orthorhombic Pd₃Fe₈V in No. 47 by DFT-PBEsol (remark: doubtful) → lattice parameter along the a axis 3.677 angstrom, length of lattice vector b 3.657 angstrom, unit-cell edge length c 10.97 angstrom, crystal density 9.197 g/cm3, mean nearest-neighbor separation 2.577 angstrom, mean bond length at the V site for 14-fold coordination 2.740 angstrom
scheelite-type VScO₄ by DFT-HSE06 → lattice parameter along the a axis 4.848 angstrom, unit-cell edge length c 10.65 angstrom, crystal density 4.241 g/cm3, mean nearest-neighbor separation 1.797 angstrom, mean bond length at the Sc site for 8-fold coordination 2.235 angstrom [lab value: VScO4 (I41/amd): density 3600 kg/m³]
SrZnC2N4 in P21/m, Se substituting for N (site 2 of 3), 1 in 16 by DFT-HSE06 → lattice parameter along the a axis 3.772 angstrom, length of lattice vector b 6.499 angstrom, unit-cell edge length c 10.06 angstrom, ⟨dNN⟩ at the dopant site 1.916 angstrom, ΔV_atom/V_atom 4.006 %
orthorhombic W₃Nb in No. 71 by DFT-r2SCAN → lattice parameter along the a axis 4.516 angstrom, length of lattice vector b 4.521 angstrom, unit-cell edge length c 6.391 angstrom, crystal density 16.40 g/cm3, mean nearest-neighbor separation 2.766 angstrom, mean bond length at the Nb site for 8-fold coordination 2.767 angstrom
TiMo2Se6 in P3m1 by r²SCAN+rVV10 → lattice parameter along the a axis 3.363 angstrom, unit-cell edge length c 19.34 angstrom
tetragonal BiAlLa₆ in No. 123 by DFT-r2SCAN → lattice parameter along the a axis 5.029 angstrom, unit-cell edge length c 10.08 angstrom
rhombohedral ZrSnO₃ in No. 148 by r²SCAN+rVV10 → lattice parameter along the a axis 5.425 angstrom, unit-cell edge length c 20.28 angstrom
Ca2NiTe4O10Cl2 in P-1 by DFT-PBEsol → lattice parameter along the a axis 5.490 angstrom, length of lattice vector b 7.137 angstrom, unit-cell edge length c 8.601 angstrom
orthorhombic NbBiO₄ in No. 36 by DFT-r2SCAN → lattice parameter along the a axis 3.915 angstrom, length of lattice vector b 15.10 angstrom, unit-cell edge length c 5.644 angstrom, crystal density 7.282 g/cm3, mean nearest-neighbor separation 2.014 angstrom, minimum atomic pair distance r_min 1.849 angstrom [lab value: NbBiO4 (phase not stated): density 7.297 g/cm³ (from XRD lattice parameters)]
trigonal ZnHgCdTe₃ in No. 156, Cu-for-Cd substitution (site 2 of 2), 1-in-8 replacement by DFT-r2SCAN → lattice parameter along the a axis 4.506 angstrom, unit-cell edge length c 22.19 angstrom, average nearest-neighbor distance at the 4-coordinate dopant site 2.595 angstrom, ΔV_atom/V_atom -1.579 %
monoclinic ordered GeS₀.₁₂₅Se₀.₈₇₅ in No. 6, Ga-for-Ge substitution (site 4 of 6), with 6.25% gallium by r²SCAN+rVV10 → lattice parameter along the a axis 4.591 angstrom, length of lattice vector b 7.490 angstrom, unit-cell edge length c 10.78 angstrom, average nearest-neighbor distance at the 3-coordinate dopant site 2.568 angstrom, ΔV_atom/V_atom -1.248 %
Sr2Ca6RhAg in Fm-3m by DFT-r2SCAN → lattice parameter along the a axis 11.60 angstrom
tetragonal ordered Sn₀.₂₅Ge₀.₇₅ in No. 122 by DFT-r2SCAN → lattice parameter along the a axis 5.910 angstrom, unit-cell edge length c 11.76 angstrom
rhombohedral ordered Sn₀.₅Ge₀.₅ in No. 160 by DFT-r2SCAN → lattice parameter along the a axis 4.335 angstrom, unit-cell edge length c 74.57 angstrom
MgO, Pb-for-Mg substitution, 1-in-27 replacement by DFT-HSE06 → lattice parameter along the a axis 4.258 angstrom, average nearest-neighbor distance at the 6-coordinate dopant site 2.336 angstrom, ΔV_atom/V_atom 4.085 %
AlSiTe in C2/m by r²SCAN+rVV10 → lattice parameter along the a axis 6.915 angstrom, length of lattice vector b 3.995 angstrom, unit-cell edge length c 12.02 angstrom, crystal density 3.724 g/cm3, mean nearest-neighbor separation 2.498 angstrom, mean bond length at the Te site for 3-fold coordination 2.645 angstrom
scheelite WCaO₄, Y-for-Ca substitution, with 25% yttrium by DFT-r2SCAN → lattice parameter along the a axis 5.237 angstrom, unit-cell edge length c 11.26 angstrom, average nearest-neighbor distance at the 8-coordinate dopant site 2.366 angstrom, ΔV_atom/V_atom -1.710 %
Pd3Sn in R-3m by DFT-r2SCAN → lattice parameter along the a axis 5.665 angstrom, unit-cell edge length c 6.947 angstrom, crystal density 11.30 g/cm3, mean nearest-neighbor separation 2.833 angstrom, mean bond length at the Sn site for 12-fold coordination 2.834 angstrom
monoclinic SrGeP₂O₈ in No. 15, Si-for-P substitution, 1-in-8 replacement by DFT-HSE06 → lattice parameter along the a axis 16.38 angstrom, length of lattice vector b 5.105 angstrom, unit-cell edge length c 8.002 angstrom, average nearest-neighbor distance at the 4-coordinate dopant site 1.619 angstrom, ΔV_atom/V_atom 0.570 %
orthorhombic AlAuLa in No. 44 by DFT-r2SCAN → lattice parameter along the a axis 4.649 angstrom, length of lattice vector b 7.717 angstrom, unit-cell edge length c 7.917 angstrom, crystal density 8.485 g/cm3, mean nearest-neighbor separation 2.855 angstrom, minimum atomic pair distance r_min 2.689 angstrom
tetragonal Hg₃SnSe₄ in No. 121, In-for-Hg substitution (site 2 of 2), 1-in-12 replacement by DFT-r2SCAN → lattice parameter along the a axis 6.185 angstrom, unit-cell edge length c 13.02 angstrom, average nearest-neighbor distance at the 4-coordinate dopant site 2.611 angstrom, ΔV_atom/V_atom -1.371 %
mu-Fe₆Ta₇ by DFT-PBEsol → lattice parameter along the a axis 4.890 angstrom, unit-cell edge length c 26.63 angstrom, crystal density 14.47 g/cm3, mean nearest-neighbor separation 2.542 angstrom, minimum atomic pair distance r_min 2.387 angstrom
TiNi2Si6 in P-3m1 by DFT-r2SCAN → lattice parameter along the a axis 3.698 angstrom, unit-cell edge length c 10.70 angstrom, crystal density 4.376 g/cm3, mean nearest-neighbor separation 2.341 angstrom, minimum atomic pair distance r_min 2.281 angstrom
cubic Pd₃Zr in No. 221 by DFT-r2SCAN → lattice parameter along the a axis 4.002 angstrom
Sc2Ga2AlN5 in C2/m, C substituting for N (next to 4 Ga and 2 Sc), 1 in 15 by DFT-r2SCAN → lattice parameter along the a axis 10.09 angstrom, length of lattice vector b 3.024 angstrom, unit-cell edge length c 7.476 angstrom, average nearest-neighbor distance at the 6-coordinate dopant site 2.175 angstrom, ΔV_atom/V_atom 1.484 %
rhombohedral W₂Ba₃O₉ in No. 167, Lu-for-Ba substitution, 1-in-6 replacement by DFT-HSE06 → lattice parameter along the a axis 10.12 angstrom, unit-cell edge length c 14.34 angstrom, ΔV_atom/V_atom 0.223 %
Pt3Ni5 in C2/m, Ga substituting for Pt (site 2 of 2), 1 in 9 by DFT-PBEsol → lattice parameter along the a axis 11.04 angstrom, length of lattice vector b 2.630 angstrom, unit-cell edge length c 8.649 angstrom, average nearest-neighbor distance at the 12-coordinate dopant site 2.621 angstrom, ΔV_atom/V_atom -0.755 %
hexagonal Hf₃GeN₂ in No. 194 by DFT-r2SCAN → lattice parameter along the a axis 3.183 angstrom, unit-cell edge length c 19.03 angstrom
tetragonal AlGa₂Ag₃Se₆ in No. 82, Tl-for-Ga substitution (site 2 of 3), 1-in-4 replacement by DFT-r2SCAN → lattice parameter along the a axis 6.034 angstrom, unit-cell edge length c 33.62 angstrom, average nearest-neighbor distance at the 4-coordinate dopant site 2.679 angstrom, ΔV_atom/V_atom 2.876 %
hexagonal CrTaGe in No. 189 by DFT-PBEsol → lattice parameter along the a axis 6.694 angstrom, unit-cell edge length c 3.301 angstrom, crystal density 11.88 g/cm3, mean nearest-neighbor separation 2.497 angstrom, minimum atomic pair distance r_min 2.387 angstrom
tetragonal SnGa₂MgN₄ in No. 121, Bi-for-Sn substitution, 1-in-4 replacement by DFT-r2SCAN → lattice parameter along the a axis 4.669 angstrom, unit-cell edge length c 9.415 angstrom, average nearest-neighbor distance at the 4-coordinate dopant site 2.215 angstrom, ΔV_atom/V_atom 1.776 %
TiV in P4/nmm, Hf substituting for Ti, 1 in 16 by DFT-r2SCAN → lattice parameter along the a axis 3.072 angstrom, unit-cell edge length c 6.526 angstrom, average nearest-neighbor distance at the 13-coordinate dopant site 2.946 angstrom, ΔV_atom/V_atom 0.963 %